With PBE0-D3(BJ)//ωB97X-D3(BJ), we obtain for the gas-phase formation of Nb(SiH3)(CH3)3Cl and HCl from Nb(CH3)3Cl2 and SiH4 by silylation (remark: not checked against measurements) a reaction enthalpy at 298 K of 148.5 kJ/mol. With CCSD(T)//PBE0-D3(BJ), we obtain for the gas-phase reaction AlH2(iBu) → AlH + isobutane (remark: not checked against measurements) a reaction enthalpy at 298 K of 100.0 kJ/mol. Calculations on the gas-phase reaction HfI4 + C6H5OH → Hf(OC6H5)I3 + HI (second reactant: a molecular model of a phenolic hydroxyl; surface modeled: an oxidised carbon mask, or a resist) with r2SCAN-D4//ωB97X-D3(BJ) (remark: not checked against measurements) yield a reaction enthalpy at 298 K of -17.5 kJ/mol. With PW6B95-D3(BJ)//ωB97X-D3(BJ), we obtain for the gas-phase reaction Ru(EtCp)(dmpd) + SiH(NH2)3 → RuH(dmpd) + Si(NH2)3(cyclo[C(CH2CH3)CHCHCHCH]) (second reactant: a molecular model of a hydride on nitride; surface modeled: silicon nitride; dmpd: 2,4-dimethylpentadienyl) (remark: not checked against measurements) a reaction enthalpy at 298 K of 301.9 kJ/mol. With PBE0-D3(BJ), we obtain for the gas-phase reaction SiBr2I2 → SiBr2 + I2 (remark: not checked against measurements) a reaction enthalpy at 298 K of 285.8 kJ/mol and a reaction entropy at 298 K and 1 bar of 161 J/(mol K). Calculations on the formation of WCl5 and CH3Cl from WCl6 and CH3 via gas-phase abstraction with PBE0-D3(BJ)//ωB97X-D3(BJ) (remark: the same calculation in ωB97M-V missed its lab check on transition metals' reaction enthalpies; strong spin-orbit coupling is left out) yield a reaction enthalpy at 298 K of -131.6 kJ/mol. With r2SCAN-D4//PBE0-D3(BJ), we obtain for the gas-phase reaction Al(N(CH3)2)2Cl → Al(N(CH3)2)(CH3N)Cl + CH3 (remark: not checked against measurements) a reaction enthalpy at 298 K of 326.7 kJ/mol. With CCSD(T)//ωB97X-D3(BJ), we obtain for the gas-phase protolysis NbF5 + H2O2 → Nb(OOH)F4 + HF (remark: the same calculation in ωB97M-V missed its lab check on transition metals' reaction enthalpies) a reaction enthalpy at 298 K of 0.2 kJ/mol. With r2SCAN-D4//PBE0-D3(BJ), we obtain for the gas-phase reaction Al(OMe)3 + NH3 → Al(NH2)(OMe)2 + MeOH (remark: not checked against measurements) a reaction enthalpy at 298 K of 43.7 kJ/mol. With PW6B95-D3(BJ)//ωB97X-D3(BJ), we obtain for the gas-phase formation of In(SiCl3)Cl2 and HCl from InCl3 and SiHCl3 by silylation (remark: not checked against measurements) a reaction enthalpy at 298 K of 64.6 kJ/mol. With r2SCAN-D4//PBE0-D3(BJ), we obtain for the gas-phase reaction PH3 + H2O → PH2(OH) + H2 (remark: not checked against measurements) a reaction enthalpy at 298 K of 30.0 kJ/mol. With r2SCAN-D4//PBE0-D3(BJ), we obtain for the gas-phase reaction Ni(CH2CHCH2)Cp → NiHCp + CH2CCH2 (remark: not checked against measurements) a reaction enthalpy at 298 K of 291.4 kJ/mol. With PBE0-D3(BJ)//ωB97X-D3(BJ), we obtain for the addition reaction MoO2I2 + N2H4 → MoO(NH2NH)(OH)I2 in the gas phase (remark: not checked against measurements) a reaction enthalpy at 298 K of -54.6 kJ/mol. With PBE0-D3(BJ)//ωB97X-D3(BJ), we obtain for the gas-phase reaction HfCl4 + Si(NH2)4 → Hf(NH2)Cl3 + SiCl(NH2)3 (second reactant: a molecular model of an amino group; surface modeled: silicon nitride) (remark: not checked against measurements; the pair has a much lower bound form, so the molecule may stay on the site instead) a reaction enthalpy at 298 K of 33.3 kJ/mol. Calculations on the gas-phase reaction Ru(C2H5)Cp(CO) + HOSiH2OSiH2OH → RuH(OSiH2OSiH2OH)(C2H5)Cp(CO) (second reactant: a molecular model of a pair of neighbouring silanols; surface modeled: silica) with r2SCAN-D4//ωB97X-D3(BJ) (remark: not checked against measurements; a species has a lower, rearranged form) yield a reaction enthalpy at 298 K of 2.5 kJ/mol. Calculations on the gas-phase reaction TaF4(NiPr2) → TaHF4 + iPrN=CMe2 with ωB97M-V//PBE0-D3(BJ) (remark: not checked against measurements) yield a reaction enthalpy at 298 K of 193.0 kJ/mol, a Gibbs energy of reaction at 298 K and 1 bar of 135 kJ/mol, a Gibbs energy of reaction at 500 K and 1 bar of 95 kJ/mol and a Gibbs energy of reaction at 700 K and 1 bar of 55 kJ/mol. Calculations on the gas-phase reaction PMe3 + NH3 → PMe2(NH2) + CH4 with CCSD(T)//PBE0-D3(BJ) (remark: not checked against measurements) yield a reaction enthalpy at 298 K of -20.0 kJ/mol. With ωB97M-V//PBE0-D3(BJ), we obtain for the gas-phase reaction HfEt4 → HfHEt3 + C2H4 (remark: not checked against measurements) a reaction enthalpy at 298 K of 123.4 kJ/mol, a Gibbs energy of reaction at 298 K and 1 bar of 83 kJ/mol, a Gibbs energy of reaction at 500 K and 1 bar of 52 kJ/mol and a Gibbs energy of reaction at 700 K and 1 bar of 23 kJ/mol. Calculations on the protonolysis reaction NbI5(g) + HCl(g) → NbClI4(g) + HI(g) with CCSD(T)//ωB97X-D3(BJ) (remark: the same calculation in ωB97M-V missed its lab check on transition metals' reaction enthalpies) yield a reaction enthalpy at 298 K of -1.0 kJ/mol. With PBE0-D3(BJ), we obtain for the gas-phase reaction WO2F2 → WOF2 + O (remark: not checked against measurements) a reaction enthalpy at 298 K of 677.9 kJ/mol and a reaction entropy at 298 K and 1 bar of 150 J/(mol K). With r2SCAN-D4//PBE0-D3(BJ), we obtain for the gas-phase reaction CH3CHO → CH3 + HCO a reaction enthalpy at 298 K of 330.3 kJ/mol. Calculations on the abstraction reaction AlH(CH3)2 + Cl → Al(CH3)2 + HCl in the gas phase with PW6B95-D3(BJ)//ωB97X-D3(BJ) yield a reaction enthalpy at 298 K of -78.6 kJ/mol. Calculations on the gas-phase reaction MoO2(acac)2 + H2 → MoO2H(acac) + Hacac (acac: acetylacetonato) with r2SCAN-D4//PBE0-D3(BJ) (remark: not checked against measurements) yield a reaction enthalpy at 298 K of 124.5 kJ/mol. Calculations on the gas-phase reaction Ru(C2H5)Cp(CO) + SiH(OSiH3)3 → RuH(Si(OSiH3)3)(C2H5)Cp(CO) (second reactant: a molecular model of a hydride; surface modeled: silica) with PBE0-D3(BJ)//ωB97X-D3(BJ) (remark: not checked against measurements; the bond is only partly broken in the product) yield a reaction enthalpy at 298 K of -117.1 kJ/mol.